Calculated properties

TaNbS₄ (P6̄m2) was studied in r2SCAN+rVV10, where its V/N equals 19.5 Å³ per atom. Ba₇Ru₈O₃₂ (P4̄) was studied in r2SCAN, where its E_form equals -1.68 eV/atom.